DFT results

With PBEsol+D3(BJ), we obtain for Br3In in R-3c a reciprocal of the direction-averaged inverse hole effective mass of 0.630 m0. Calculations on FeI6Sr2 in Fm-3m with PBEsol yield a calculated band gap of 0.49 eV. With PBE, we obtain for NbTi in R-3m (at 10 GPa) a relative change in volume ΔV/V0 of -6.334 %. With r2SCAN, we obtain for C2TaW in P4/mmm (+2.4% biaxial strain in the (001) plane) (remark: doubtful) a ΔE vs. the undeformed cell of 31.15 meV per atom. With PET-OMat-S (machine-learned potential), we obtain for As2GaTl in P4/mmm a formation energy from the elements of 0.25 eV/atom. With r2SCAN, we obtain for BiGaNi2O5 in Cmcm a magnetization M of 0.00 μB/atom. With PET-OMat-S (machine-learned potential), we obtain for ordered Ba0.5Sr0.5F2 in Pmn21 (+1.2% shear strain between [010] and [100]) a ΔE vs. the undeformed cell of 0.200 meV per atom and a shear stress of 0.306 GPa. Calculations on C5Hf2NbTa2 in R-3m (-2% biaxial strain in the (0001) plane) with optB88-vdW yield a N(E) within ~0.2 eV of EF of 0.268 states/eV per atom. Calculations on Pb7S5Te2 in C2/m (+0.75% uniaxial strain along [010]) with PBEsol yield a calculated direct gap Eg,dir of 0.243 eV. Calculations on MgS2Se2Zn3 in P3m1 with PBE+D3(BJ) yield a reciprocal of the direction-averaged inverse hole effective mass of 0.347 m0. Calculations on Bi3N5 in Imm2 with PBE yield an average volume per atom of 16.2 Å³ per atom. Calculations on Cu2InGaO5 in P63/mmc with LDA yield a magnetization M of 0.00 μB/atom. Calculations on As3Ga3MgMn6 in P-6m2 (+0.8% biaxial strain in the (0001) plane) with PET-OMat-S (machine-learned potential) yield a ΔE vs. the undeformed cell of 1.648 meV per atom and an average in-plane stress (tensile positive) of 2.208 GPa. With r2SCAN+rVV10, we obtain for α-OPb in P4/nmm an effective mass of electrons of 0.32 m0. Calculations on spinel CdSe4Y2 in Fd-3m with LDA yield an effective mass of electrons of 0.13 m0. When NZr (Fm-3m) is measured, the formation enthalpy is -365.5 kJ/mol (298 K). With PBEsol, we obtain for cubic NZr a formation energy from the elements of -2.19 eV/atom. With LDA, we obtain for Al2BiLaO6 in P4/nbm an effective mass of electrons of 0.56 m0. Calculations on O3SnZn in R32 with SevenNet-l3i5 (machine-learned potential) yield a bulk modulus K of 151 GPa. With PBE, we obtain for GeMg2O5Zn2 in R3m (on the lattice of Mg2CdZn2O5) a reciprocal of the direction-averaged inverse hole effective mass of 3.841 m0. Calculations on As3Ga2In4P3 in Cm (+3.6% shear strain between [001] and [010]) with HSE06+D3(BJ) yield a calculated direct gap Eg,dir of 0.958 eV. Calculations on L12 Ir3Zr in Pm-3m (+1% biaxial strain in the (001) plane) with PBE yield a volumetric mass density of 17.45 g/cm^3, a ⟨dNN⟩ of 2.813 angstrom, a minimum first-shell distance around Ir of 2.813 angstrom, a longest Ir bond length in the first coordination shell of 2.841 angstrom and a strain perpendicular to the (001) plane of -1.004 %. Calculations on Laves phase CsBi2 in Fd-3m (on the lattice of RbBi2) with PBEsol (remark: doubtful: the k-mesh, or the interpolation on it, may be too coarse) yield a N(E) within ~0.2 eV of EF of 0.723 states/eV per atom. With PBE, we obtain for LaNb2O8Y in C2 an average volume per atom of 13.4 Å³ per atom. With r2SCAN+rVV10, we obtain for ordered Nb0.5Ta0.5S2 in P2/m (at 1 GPa) an average volume per atom of 19.1 Å³ per atom.